We ran PET-OMat-S (machine-learned potential) on Mg₂CdSe₂Te (space group Cmc2₁, No. 36) (-2% axial strain in the [100] direction) and found that its energy relative to the unstrained cell is 1.634 meV/atom and its uniaxial stress, positive in tension is -0.866 GPa. When SnSi3 (space group R-3m) (+1.5% biaxial strain in the (0001) plane) is calculated with DFT-r2SCAN, the energy relative to the unstrained cell is 5.741 meV/atom and the mean in-plane stress, positive in tension is 2.529 GPa.